Simulation summary

DFT (PBEsol) predicts that Ta2Nb2CN3 (space group Pmm2) has a formation energy of -1.08 eV per atom. GAM gives K3BrCl2F6 (space group C2/m) (remark: doubtful: it includes the strain energy of another functional's geometry) a formation energy of -1.74 eV per atom. HSE06+D3(BJ) gives ZrVI6 (space group P-31m) (remark: not the ground state) a formation energy of -1.38 eV per atom. rSCAN gives Ga2S2Se (space group Imm2) (remark: doubtful: it includes the strain energy of another functional's geometry) a formation energy of -0.78 eV per atom. DFT (r2SCAN) gives MnC2N2SeS (space group Cm) (remark: not the ground state; doubtful: it includes the strain energy of another functional's geometry) a formation energy of -0.06 eV per atom. SCAN+rVV10 predicts that Al3P2As (space group P-4m2) has a formation energy of -0.68 eV per atom. BEEF-vdW gives HfTiPtSe6 (space group P3m1) a formation energy of -0.91 eV per atom. PET-OMat-S (machine-learned potential) predicts that SrGa2 (space group P6/mmm) has a formation energy of -0.50 eV per atom. SevenNet-0 (machine-learned potential) predicts that CsAuICl (space group Cm) (remark: doubtful: it relaxed to a cell whose proportions differ from the given one's by over 8%) has a formation energy of -1.11 eV per atom. PET-OMAD-S (machine-learned potential) gives Ti6Si2As (space group P-62m) a formation energy of -0.79 eV per atom. DFT (r2SCAN) predicts that K2YBiS4 (space group P2/m) has a formation energy of -1.59 eV per atom. MACE-MPA-0 (machine-learned potential) gives CaGa4 (space group I4/mmm) a formation energy of -0.38 eV per atom. LAK predicts that SrScAs (space group P4/nmm) has a formation energy of -0.93 eV per atom. PET-MAD-S 1.6+D3(BJ) (machine-learned potential) predicts that YAgTe2 (space group P3m1) has a formation energy of -1.08 eV per atom. N12 predicts that GeSeTe (space group C2/m) (remark: doubtful: it includes the strain energy of another functional's geometry) has a formation energy of -0.06 eV per atom. hybrid DFT (HSE06) gives Ba2SiSe5 (space group Cm) a formation energy of -1.37 eV per atom. DFT (PBEsol) predicts that Zr4SnGe (space group Imma) has a formation energy of -0.61 eV per atom. PET-OMat-S (machine-learned potential) gives Zr3ScFe2Pd2 (space group I4mm) (remark: doubtful: it relaxed to a cell whose proportions differ from the given one's by over 8%) a formation energy of -0.45 eV per atom. rev-vdW-DF2 predicts that SrAg2Sn2 (space group I4/mmm) has a formation energy of -0.30 eV per atom. DFT (PBEsol) predicts that KTlInNbTe4 (space group I222) has a formation energy of -0.38 eV per atom. r2SCAN+D3(BJ) predicts that TaZrMoS6 (space group P3m1) has a formation energy of -1.27 eV per atom. PBEsol+D3(BJ) gives Ba2MgS2I2 (space group I4/mmm) a formation energy of -2.11 eV per atom. vdW-DF-C09 gives InAl3Ga3P4Sb3 (space group Cm) (remark: doubtful: it includes the strain energy of another functional's geometry) a formation energy of -0.24 eV per atom. DFT (r2SCAN) predicts that Zr5VC6 (space group P-3m1) has a formation energy of -0.92 eV per atom. WC predicts that Mg2NbRh4In (space group P4/mmm) (remark: doubtful: it includes the strain energy of another functional's geometry) has a formation energy of -0.55 eV per atom. DFT (r2SCAN) gives PtCu2 (space group C2/m) a formation energy of -0.15 eV per atom. DFT (r2SCAN) gives BaSrSe2O6 (space group R-3) a formation energy of -1.97 eV per atom. DFT (LDA) gives Ag2ZnSiS2Te2 (space group C2) (remark: doubtful: it includes the strain energy of another functional's geometry) a formation energy of -0.27 eV per atom. DFT (r2SCAN) gives MnSi2 (space group I4/mcm) a formation energy of -0.05 eV per atom. DFT (r2SCAN) predicts that HfWSi (space group Pnma) has a formation energy of -0.66 eV per atom. DFT (r2SCAN) predicts that Fe6BSi2 (space group P-62m) has a formation energy of -0.27 eV per atom. DFT (LDA) predicts that MgZrO3 (space group R-3c) (remark: doubtful: it includes the strain energy of another functional's geometry) has a formation energy of -3.41 eV per atom.